[rev-vdW-DF2//r2SCAN+rVV10] hydroxyl-terminated monoclinic HfO2(001) with 7.6 bridging OH/nm², loaded with 3.8 HF/nm², removal of one surface atom as H2O(g), 1.05 nm² surface cell (remark: not checked against measurements; an upper bound): E_rem, lowest value among the sites found, any ligands sourced from the surface = 1.23 eV
[RPBE//r2SCAN+rVV10] Si(111):H, one H on each top Si atom, after substituting F for 0.9 H per nm², removal of one surface atom as SiF(g), 1.15 nm² surface cell (remark: not checked against measurements; an upper bound): E_rem, lowest value among the sites found, any ligands sourced from the surface = 5.23 eV
[r2SCAN+rVV10] initially bare Mo(100), after adsorbing 7.6 Cl per nm², removal of one surface atom as Mo(g), 0.79 nm² cell (remark: not checked against measurements; an upper bound; r2SCAN+rVV10's magnetism here may be an artefact): E_rem, lowest value among the sites found, any ligands sourced from the surface = 6.35 eV
[r2SCAN+rVV10] initially bare Ge(100), with buckled dimers (p(2×2)), after adsorbing 9.4 Br per nm², removal of one surface atom as GeBr2(g), 1.28 nm² cell (remark: not checked against measurements; a rebuilt layer, which a real surface needn't reach; an upper bound): E_rem, lowest value among the sites found, any ligands sourced from the surface = 0.97 eV
[HSE06//r2SCAN+rVV10] restructured amorphous InGaZnO4 surface bearing OH groups following uptake of 1.7 HF per nm², removal of one surface atom as H2O(g), 1.16 nm² surface cell (remark: not checked against measurements; a rebuilt layer, which a real surface needn't reach; an upper bound; one patch of a glass that a learned potential made): E_rem, lowest value among the sites found, any ligands sourced from the surface = 2.02 eV
[r2SCAN+rVV10] initially bare Cu(110), after adsorbing 1.4 O per nm², removal of one surface atom as Cu(g), 0.72 nm² cell (remark: not checked against measurements; an upper bound): E_rem, lowest value among the sites found, any ligands sourced from the surface = 4.39 eV
[RPBE//r2SCAN+rVV10] TiN(100), starting from the clean surface, with 11.2 N per nm² each exchanged for 2 O, removal of one surface atom as NO(g), 0.71 nm² surface cell (remark: not checked against measurements; a rebuilt layer, which a real surface needn't reach; an upper bound; r2SCAN+rVV10's magnetism here may be an artefact): E_rem, lowest value among the sites found, any ligands sourced from the surface = 8.03 eV
[RPBE//r2SCAN+rVV10] initially bare Si0.5Ge0.5(100), with buckled dimers (p(2×2)), after adsorbing 0.8 HF per nm², removal of one surface atom as GeH(g), 1.23 nm² surface cell (remark: not checked against measurements; an upper bound; one random arrangement of the alloy): E_rem, lowest value among the sites found, any ligands sourced from the surface = 4.45 eV
[HSE06//r2SCAN+rVV10] (0001) surface of GaN, three quarters of its topmost gallium atoms capped by OH and the remainder by H2O, after exchanging 2.9 OH per square nanometer for bromine, removal of one surface atom as GaBr3(g), 1.05 nm² surface cell (remark: not checked against measurements; a rebuilt layer, which a real surface needn't reach; an upper bound; the polar slab has an unscreened field; the starting surface has a lower form): E_rem, lowest value among the sites found, any ligands sourced from the surface = 4.55 eV
[rev-vdW-DF2//r2SCAN+rVV10] surface obtained from clean α-Al2O3(0001) by exchanging 5.1 O/nm² for 2 F apiece, removal of one surface atom as AlF3(g), 1.37 nm² surface cell (remark: not checked against measurements; an upper bound): E_rem, lowest value among the sites found, any ligands sourced from the surface = 3.54 eV
[r2SCAN+rVV10] initially bare InP(110), after adsorbing 1.4 F per nm², removal of one surface atom as InF(g), 1.47 nm² cell (remark: not checked against measurements; an upper bound): E_rem, lowest value among the sites found, any ligands sourced from the surface = 2.77 eV
[rev-vdW-DF2//r2SCAN+rVV10] fluorinated ZrO2(001) (monoclinic), 7.5 bridging F nm⁻², after adsorption of 7.5 HF nm⁻², removal of one surface atom as ZrF4(g), 1.07 nm² surface cell (remark: not checked against measurements; a rebuilt layer, which a real surface needn't reach; an upper bound): E_rem, lowest value among the sites found, any ligands sourced from the surface = 3.65 eV